Compound; Symmetry; Case; Functional; Remark; Result
AgAu7CuSn2; Cm, No. 8; uniaxially strained by -0.75% along [100]; r2SCAN meta-GGA; -; "longest Ag bond length in the first coordination shell 3.383 angstrom; average strain perpendicular to the loading direction 0.340 %"
HfPtS4; P2/m, No. 10; -; vdW-DF-C09; doubtful: it includes the strain energy of another functional's geometry; enthalpy of formation -1.1 eV per atom
Rh5Sn3; Cmmm, No. 65; -2.4% biaxial strain parallel to (001); WC; -; calculated band-gap energy 0.0 eV
TaNb5N6; Amm2, No. 38; -; PET-OMat-S (machine-learned potential); -; minimum optical phonon frequency ω_min at the Γ point (imaginary modes negative) 157.5 cm-1
CuHg2InS4; Cm, No. 8; ε_biax = -3.6% in the (100) plane, all other strains zero; vdW-DF-C09; -; "strain energy Es 24.41 meV atom⁻¹; average in-plane stress (tensile positive) -5.006 GPa"
Co2PtNi; P4/mmm; -0.8% biaxial strain in the (001) plane; PBEsol+DMFT; -; calculated band-gap energy 0.0 eV
Nb2PtNiCu2Al2; P-4m2; -; GGA-PBEsol; -; enthalpy of formation -0.4 eV per atom
CH3Cl3Sn; Pnma; at 2 GPa; HSE06+D3; -; "longest H bond length in the first coordination shell 1.085 angstrom; volumetric change -18.49 %"
CaAuAs; P6_3mc, No. 186; -; SevenNet-l3i5 (machine-learned potential); -; cell volume per atom 23 Å³/atom
Ca2CrO3I; P4/nmm, No. 129; -; rVV10; -; enthalpy of formation -2.5 eV per atom
GeN; Pnnm; -; MACE-MPA-0 (machine-learned potential); -; cell volume per atom 16 Å³/atom
SrCd5Bi4; P-3m1, No. 164; uniaxially strained by -1% along [11-20]; vdW-DF; -; density of states within about 0.2 eV of the Fermi energy 0.264 states/eV per atom
Co2Pd3Ni; C2/m, No. 12; -; MACE-MPA-0 (machine-learned potential); -; bulk elastic modulus 176 GPa
BaBi2; Cmcm, No. 63; -; HSE06 hybrid DFT; -; cell volume per atom 37 Å³/atom
CoPdNi; Imm2, No. 44; ε_biax = +1.6% in the (001) plane, all other strains zero; MACE-MPA-0 (machine-learned potential); -; "strain energy Es 8.331 meV atom⁻¹; average in-plane stress (tensile positive) 6.342 GPa"
ordered PbSn3Se3.5S0.5; Cm, No. 8; -; r2SCAN+rVV10; -; electron band mass 0.20 m_0
Sn4SiCGe4; P1, No. 1; +1% biaxial strain parallel to (001); HSE06 hybrid DFT; -; calculated min. direct gap 0.262 eV
CsBiF4; C2; -; SCAN; doubtful: it includes the strain energy of another functional's geometry; enthalpy of formation -2.7 eV per atom
Ta3B2; P4/mbm, No. 127; -3% biaxial strain parallel to (110); SG4; -; cell volume per atom 12 Å³/atom
ordered Sc0.125Al0.75Ga0.125N; P3m1, No. 156; uniaxially strained by +1.2% along [0001]; MACE-MPA-0+D3(BJ) (machine-learned potential); -; cell volume per atom 11 Å³/atom
MgB2GeO6; R-3, No. 148; -; TPSS; -; enthalpy of formation -2.3 eV per atom
SrCaRu2O6; P4/mmm; -; r2SCAN+SOC; -; magnetization M 0.4 Bohr magnetons per atom
PbHg2Te3; P-3m1, No. 164; -; MACE-MPA-0 (machine-learned potential); -; "single-crystal elastic constant C11 50.72 GPa; single-crystal elastic constant C12 38.08 GPa; single-crystal elastic constant C13 33.11 GPa; single-crystal elastic constant C33 55.88 GPa; single-crystal elastic constant C44 4.94 GPa"
In3Ga4SbAs6; Cm; +1% biaxial strain in the (001) plane; r2SCAN meta-GGA; -; calculated band-gap energy 0.0 eV